DFT results

NiGeP₃ (Cc), (0 1 0) facet, 5.3 Å thick film | r²SCAN+rVV10 | WF: 4.7 eV
MoZn₃ (Pm3̄m), (1 1 1) facet, 11.0 Å thick film | DFT-HSE06 | DOS within ~0.2 eV of E_F: 0.414 states/eV per atom
V₄CrCo (P4/mmm) | DFT-HSE06 | DOS within ~0.2 eV of E_F: 0.512 states/eV per atom
HfNbNiSi₂ (C2/m) | DFT-r2SCAN | length of lattice vector a: 9.488 Å | lattice constant b: 3.820 Å | lattice parameter c: 9.281 Å
Hf2Ge (I4/mcm), Sb substituting for Hf, 1 in 16 | optB88-vdW (remark: doubtful: it includes the strain energy of another functional's geometry) | energy of substitution: 2.2 eV
GdZnPO (R-3m), (11-20) surface, 9.7 Å film | DFT-HSE06 | calculated energy gap: 1.9 eV
LaNi₂Al₅ (Immm), (0 1 0) facet, 10.5 Å thick film | DFT-r2SCAN | DOS within ~0.2 eV of E_F: 0.381 states/eV per atom
Ge₄Sn₄Se₃STe₄ (Pm) | DFT-PBEsol | V/N: 26 Å³ per atom
CaGa₄ (P1̄), neutral vacancy on the Ga sublattice (site 2 of 2), Ga-rich case, periodic cell with 25 atoms | r²SCAN+SOC (remark: doubtful: it includes the strain energy of another functional's geometry) | ΔE_f: 0.9 eV
Co₇Pt₃ (C2/m), (1 0 0) facet, 12.8 Å thick film | MEAM (force field) | surface formation energy: 2.5 J/m^2
Nb₂WMo (P4/mmm) | HSE03 | DOS within ~0.4 eV of E_F: 0.617 states/eV per atom
ScAuGa (P6̄2m) | DFT-PBEsol | K_0: 117 GPa
Zr₆CO₂, (101̄0) thin film, with a thickness of about 15 Å, orientation given in the ordered crystal's own axes | DFT-PBEsol | length of lattice vector a: 5.185 Å | lattice constant b: 5.626 Å | average nearest-neighbour interatomic distance: 2.228 Å | height difference Δz between the highest and lowest atoms: 12.73 Å
LaAg2Al2 (P4/nmm), (100) surface, 8.8 Å film | GAM (remark: doubtful: it includes the strain energy of another functional's geometry) | surface formation energy: 1.0 J/m^2
CuAl2-type FeGe₂, substitutional Mn on the Fe site, 1/8 substitution | PET-OMat-S (machine-learned potential) | energy of substitution: 0.0 eV
Ge₂Mg₂Se₃Te (Cm) | PET-MAD-S 1.6 (machine-learned potential) | Debye temperature from elastic wave velocities: 267.3 K